DFT results

Crystal, Symmetry, Case, Theory, Remark, Surface energy [J/m²]
Rb4AsBr3, P2_1, (10-1) slab, r2SCAN+rVV10, perhaps lowered by a distortion, 0.2